Simulation summary

When TaVTi2Se8 (P-1) is calculated with r2SCAN (remark: doubtful: it includes the strain energy of another functional's geometry), the ΔH<sub>f</sub> is -1.1 eV per atom.

We ran LDA on Cs<sub>2</sub>FeSe<sub>2</sub>O<sub>6</sub> (R-3m, rhombohedral) (remark: doubtful: it includes the strain energy of another functional's geometry) and found that its ΔH<sub>f</sub> is -1.4 eV per atom.

We ran LDA on ZrSnSe<sub>2</sub>Te<sub>2</sub> (P-3m1, trigonal) (remark: doubtful: it includes the strain energy of another functional's geometry) and found that its ΔH<sub>f</sub> is -0.7 eV per atom.

We ran AM05 on Ca<sub>8</sub>Te<sub>3</sub>SeCl<sub>8</sub> (C2/m, monoclinic) (remark: doubtful: it includes the strain energy of another functional's geometry) and found that its ΔH<sub>f</sub> is -1.9 eV per atom.

When Rb2SnBrI3 (I4mm) is calculated with PET-OMat-S (machine-learned potential), the ΔH<sub>f</sub> is -1.2 eV per atom.

We ran PBEsol on Zr<sub>6</sub>W (R-3, rhombohedral) and found that its ΔH<sub>f</sub> is 0.1 eV per atom.

When Ba<sub>2</sub>IrCuZn<sub>4</sub> (Amm2, orthorhombic) is calculated with PBEsol, the ΔH<sub>f</sub> is -0.2 eV per atom.

We ran LDA on 2,5-dithiobiurea (C<sub>2</sub>H<sub>6</sub>N<sub>4</sub>S<sub>2</sub>) (P2<sub>1</sub>/c, monoclinic) (remark: doubtful: it includes the strain energy of another functional's geometry) and found that its ΔH<sub>f</sub> is -0.3 eV per atom.

We ran MACE-MPA-0 (machine-learned potential) on ordered Hg<sub>0.5</sub>Cd<sub>0.5</sub>Se<sub>0.25</sub>Te<sub>0.75</sub> (P3m1, trigonal) and found that its ΔH<sub>f</sub> is -0.3 eV per atom.

We ran SevenNet-0 (machine-learned potential) on Ti<sub>6</sub>Fe<sub>5</sub>Al (Immm, orthorhombic) and found that its ΔH<sub>f</sub> is -0.5 eV per atom.

We ran PBEsol on La<sub>12</sub>CoAuIn<sub>4</sub> (P-62m, hexagonal) and found that its ΔH<sub>f</sub> is -0.4 eV per atom.

When Sr<sub>3</sub>HfTiO<sub>7</sub> (I4mm, tetragonal) is calculated with SevenNet-0 (machine-learned potential), the ΔH<sub>f</sub> is -3.2 eV per atom.